the gas-phase dissociative ionization e⁻ + Ge(tBu)Cl3 → Ge(tBu)Cl2 + Cl⁺ + 2 e⁻ was studied in r2SCAN-D4//ωB97X-D3(BJ) (remark: not checked against measurements), where its thermochemical threshold energy at 0 K equals 16.94 eV.
An In atom (bonded to 5 O; 3.90 Å from the defect) at interstitial H (charge -1; as H on metal; nearest metals Zn at 1.7 Å, In at 2.0 Å, Zn at 2.7 Å, In at 2.8 Å and In at 3.2 Å) in amorphous In-Zn-O with In:Zn = 2:1 was studied in LAK on r2SCAN geometries (remark: such values missed their lab check, which had only other elements; a learned potential made the glass; usually not the lowest form at this charge), where its quadrupole coupling C_Q of ¹¹⁵In equals -201 MHz.